Calculated properties

When an isolated neutral O–Cu atom pair (state: lowest found, energy reference: free atoms) is calculated with scalar-relativistic CCSD(T) (remark: not checked against measurements), the two-body interaction energy at 0.4 Å separation is 902.5 eV, the two-body interaction energy at 0.45 Å separation is 625.5 eV, the two-body interaction energy at 0.5 Å separation is 441.6 eV, the two-body interaction energy at 0.6 Å separation is 233.8 eV, the two-body interaction energy at 0.7 Å separation is 131.9 eV and the two-body interaction energy at 0.8 Å separation is 77.30 eV. When an isolated neutral Cr–Hf atom pair (state: lowest found, energy reference: free atoms) is calculated with scalar-relativistic r2SCAN (remark: not checked against measurements; lacks spin-orbit coupling, which matters here), the two-body interaction energy at 1 Å separation is 119.4 eV, the two-body interaction energy at 1.1 Å separation is 70.62 eV, the two-body interaction energy at 1.2 Å separation is 41.58 eV, the two-body interaction energy at 1.3 Å separation is 24.04 eV, the two-body interaction energy at 1.4 Å separation is 13.60 eV and the two-body interaction energy at 1.5 Å separation is 7.037 eV. When an isolated pair of neutral B and Xe atoms (lowest electronic state found, relative to the separate atoms) is calculated with scalar-relativistic MP2 (remark: not checked against measurements), the two-body interaction energy at 2 Å separation is 1.732 eV, the two-body interaction energy at 2.2 Å separation is 0.936 eV, the two-body interaction energy at 2.4 Å separation is 0.506 eV, the two-body interaction energy at 2.6 Å separation is 0.262 eV, the two-body interaction energy at 2.8 Å separation is 0.120 eV and the two-body interaction energy at 3 Å separation is 0.040 eV. We ran scalar-relativistic r2SCAN on an isolated neutral Sc–Xe atom pair (state: lowest found, energy reference: free atoms) (remark: not checked against measurements) and found that its two-body interaction energy at 2 Å separation is 6.040 eV, its two-body interaction energy at 2.2 Å separation is 3.064 eV, its two-body interaction energy at 2.4 Å separation is 1.560 eV, its two-body interaction energy at 2.6 Å separation is 0.819 eV, its two-body interaction energy at 2.8 Å separation is 0.452 eV and its two-body interaction energy at 3 Å separation is 0.264 eV. When an isolated pair of neutral Br and Au atoms (lowest electronic state found, relative to the separate atoms) is calculated with scalar-relativistic CCSD(T) (remark: not checked against measurements), the two-body interaction energy at 2.2 Å separation is -2.475 eV. We ran scalar-relativistic MP2 on an isolated neutral Li–Cd atom pair (state: lowest found, energy reference: free atoms) (remark: not checked against measurements) and found that its two-body interaction energy at 0.35 Å separation is 849.0 eV, its two-body interaction energy at 0.4 Å separation is 597.6 eV, its two-body interaction energy at 0.45 Å separation is 432.9 eV, its two-body interaction energy at 0.5 Å separation is 322.5 eV, its two-body interaction energy at 0.6 Å separation is 191.7 eV and its two-body interaction energy at 0.7 Å separation is 120.3 eV. When an isolated neutral Br–Cs atom pair (state: lowest found, energy reference: free atoms) is calculated with scalar-relativistic PBE0 (remark: not checked against measurements), the two-body interaction energy at 1.3 Å separation is 81.70 eV, the two-body interaction energy at 1.4 Å separation is 57.18 eV, the two-body interaction energy at 1.5 Å separation is 39.89 eV, the two-body interaction energy at 1.6 Å separation is 27.94 eV, the two-body interaction energy at 1.8 Å separation is 13.16 eV and the two-body interaction energy at 2 Å separation is 4.945 eV. We ran scalar-relativistic ωB97M-V on an isolated neutral H–Ti atom pair (state: lowest found, energy reference: free atoms) (remark: not checked against measurements) and found that its two-body interaction energy at 0.25 Å separation is 372.6 eV, its two-body interaction energy at 0.3 Å separation is 256.3 eV, its two-body interaction energy at 0.35 Å separation is 179.7 eV, its two-body interaction energy at 0.4 Å separation is 128.1 eV, its two-body interaction energy at 0.45 Å separation is 92.69 eV and its two-body interaction energy at 0.5 Å separation is 68.07 eV. When an isolated neutral Ca–In atom pair (state: lowest found, energy reference: free atoms) is calculated with scalar-relativistic MP2 (remark: not checked against measurements), the two-body interaction energy at 0.7 Å separation is 582.3 eV, the two-body interaction energy at 0.8 Å separation is 354.0 eV, the two-body interaction energy at 0.9 Å separation is 226.7 eV, the two-body interaction energy at 1 Å separation is 151.2 eV, the two-body interaction energy at 1.1 Å separation is 103.3 eV and the two-body interaction energy at 1.2 Å separation is 71.42 eV. We ran scalar-relativistic LDA on an isolated neutral C–Te atom pair (state: lowest found, energy reference: free atoms) (remark: not checked against measurements) and found that its two-body interaction energy at 1.6 Å separation is -4.241 eV and its two-body interaction energy at 1.8 Å separation is -6.139 eV. When an isolated pair of neutral C and Na atoms (lowest electronic state found, relative to the separate atoms) is calculated with scalar-relativistic PBE0 (remark: not checked against measurements), the two-body interaction energy at 0.3 Å separation is 739.2 eV, the two-body interaction energy at 0.35 Å separation is 523.9 eV, the two-body interaction energy at 0.4 Å separation is 375.1 eV, the two-body interaction energy at 0.45 Å separation is 271.6 eV, the two-body interaction energy at 0.5 Å separation is 199.1 eV and the two-body interaction energy at 0.6 Å separation is 111.2 eV. When an isolated neutral O–In atom pair (state: lowest found, energy reference: free atoms) is calculated with scalar-relativistic LDA (remark: not checked against measurements), the two-body interaction energy at 0.2 Å separation is 7367.2 eV, the two-body interaction energy at 0.25 Å separation is 4551.9 eV, the two-body interaction energy at 0.3 Å separation is 2974.5 eV, the two-body interaction energy at 0.35 Å separation is 2050.3 eV, the two-body interaction energy at 0.4 Å separation is 1473.8 eV and the two-body interaction energy at 0.45 Å separation is 1079.9 eV. When an isolated neutral H–Kr atom pair (state: lowest found, energy reference: free atoms) is calculated with scalar-relativistic LDA (remark: not checked against measurements), the two-body interaction energy at 0.05 Å separation is 6967.4 eV, the two-body interaction energy at 0.07 Å separation is 4367.1 eV, the two-body interaction energy at 0.1 Å separation is 2564.9 eV, the two-body interaction energy at 0.125 Å separation is 1790.0 eV, the two-body interaction energy at 0.15 Å separation is 1303.6 eV and the two-body interaction energy at 0.2 Å separation is 749.5 eV. We ran scalar-relativistic ωB97M-V on an isolated neutral Kr–Au atom pair (state: lowest found, energy reference: free atoms) (remark: not checked against measurements) and found that its two-body interaction energy at 1.4 Å separation is 41.88 eV, its two-body interaction energy at 1.5 Å separation is 27.54 eV, its two-body interaction energy at 1.6 Å separation is 18.10 eV, its two-body interaction energy at 1.8 Å separation is 7.774 eV, its two-body interaction energy at 2 Å separation is 3.336 eV and its two-body interaction energy at 2.2 Å separation is 1.450 eV. We ran scalar-relativistic Hartree-Fock on an isolated neutral Se–Pt atom pair (state: lowest found, energy reference: free atoms) (remark: not checked against measurements) and found that its two-body interaction energy at 0.35 Å separation is 9080.8 eV, its two-body interaction energy at 0.4 Å separation is 6239.0 eV, its two-body interaction energy at 0.45 Å separation is 4405.7 eV, its two-body interaction energy at 0.5 Å separation is 3144.0 eV, its two-body interaction energy at 0.6 Å separation is 1646.9 eV and its two-body interaction energy at 0.7 Å separation is 929.6 eV. We ran scalar-relativistic ωB97M-V on an isolated neutral Ti–Os atom pair (state: lowest found, energy reference: free atoms) (remark: not checked against measurements; lacks spin-orbit coupling, which matters here) and found that its two-body interaction energy at 1 Å separation is 127.3 eV, its two-body interaction energy at 1.1 Å separation is 74.06 eV, its two-body interaction energy at 1.2 Å separation is 41.73 eV, its two-body interaction energy at 1.3 Å separation is 22.01 eV, its two-body interaction energy at 1.4 Å separation is 10.21 eV and its two-body interaction energy at 1.5 Å separation is 3.411 eV. We ran scalar-relativistic LDA on an isolated neutral B–Cd atom pair (state: lowest found, energy reference: free atoms) (remark: not checked against measurements) and found that its two-body interaction energy at 1.5 Å separation is 4.124 eV, its two-body interaction energy at 1.6 Å separation is 2.253 eV, its two-body interaction energy at 1.8 Å separation is 0.168 eV, its two-body interaction energy at 2 Å separation is -0.676 eV and its two-body interaction energy at 2.2 Å separation is -0.926 eV. When an isolated pair of neutral Ne and Ge atoms (lowest electronic state found, relative to the separate atoms) is calculated with scalar-relativistic Hartree-Fock (remark: not checked against measurements), the two-body interaction energy at 0.15 Å separation is 10680.2 eV, the two-body interaction energy at 0.2 Å separation is 6136.4 eV, the two-body interaction energy at 0.25 Å separation is 3936.1 eV, the two-body interaction energy at 0.3 Å separation is 2587.9 eV, the two-body interaction energy at 0.35 Å separation is 1750.5 eV and the two-body interaction energy at 0.4 Å separation is 1222.7 eV. We ran scalar-relativistic MP2 on an isolated pair of neutral Si and Rh atoms (lowest electronic state found, relative to the separate atoms) (remark: not checked against measurements) and found that its two-body interaction energy at 1.8 Å separation is -4.543 eV. We ran scalar-relativistic ωB97M-V on an isolated pair of neutral Mn and Tl atoms (lowest electronic state found, relative to the separate atoms) (remark: not checked against measurements; lacks spin-orbit coupling, which matters here) and found that its two-body interaction energy at 1 Å separation is 183.2 eV, its two-body interaction energy at 1.1 Å separation is 121.4 eV, its two-body interaction energy at 1.2 Å separation is 81.79 eV, its two-body interaction energy at 1.3 Å separation is 55.44 eV, its two-body interaction energy at 1.4 Å separation is 37.66 eV and its two-body interaction energy at 1.5 Å separation is 25.30 eV. We ran scalar-relativistic LDA on an isolated pair of neutral Ar and Ag atoms (lowest electronic state found, relative to the separate atoms) (remark: not checked against measurements) and found that its two-body interaction energy at 0.25 Å separation is 8895.5 eV, its two-body interaction energy at 0.3 Å separation is 5931.2 eV, its two-body interaction energy at 0.35 Å separation is 4062.1 eV, its two-body interaction energy at 0.4 Å separation is 2833.4 eV, its two-body interaction energy at 0.45 Å separation is 2042.3 eV and its two-body interaction energy at 0.5 Å separation is 1510.9 eV. When an isolated pair of neutral Se and La atoms (lowest electronic state found, relative to the separate atoms) is calculated with scalar-relativistic r2SCAN (remark: not checked against measurements; r2SCAN's free La atom has a configuration that isn't the lowest in CCSD(T)), the two-body interaction energy at 1.1 Å separation is 151.9 eV, the two-body interaction energy at 1.2 Å separation is 102.8 eV, the two-body interaction energy at 1.3 Å separation is 69.20 eV, the two-body interaction energy at 1.4 Å separation is 46.17 eV, the two-body interaction energy at 1.5 Å separation is 30.23 eV and the two-body interaction energy at 1.6 Å separation is 18.89 eV. When the O + O system (two neutral atoms in free space) (state: lowest found, energy reference: free atoms) is calculated with scalar-relativistic Hartree-Fock (remark: not checked against measurements; the basis may hold a barely bound electron too tightly), the two-body interaction energy at 0.7 Å separation is 39.52 eV. When an isolated neutral Ne–Zn atom pair (state: lowest found, energy reference: free atoms) is calculated with scalar-relativistic CCSD(T) (remark: not checked against measurements), the two-body interaction energy at 0.15 Å separation is 10107.4 eV, the two-body interaction energy at 0.2 Å separation is 5764.8 eV, the two-body interaction energy at 0.25 Å separation is 3661.8 eV, the two-body interaction energy at 0.3 Å separation is 2441.4 eV, the two-body interaction energy at 0.35 Å separation is 1640.7 eV and the two-body interaction energy at 0.4 Å separation is 1134.0 eV.